Ge₃SiO₈ (C2/m) was studied in r2SCAN, where its density ρ equals 5.81 g/cm^3, its energy relative to competing phases equals 50 meV per atom and its cohesive energy (E_coh) equals 5.32 eV atom⁻¹.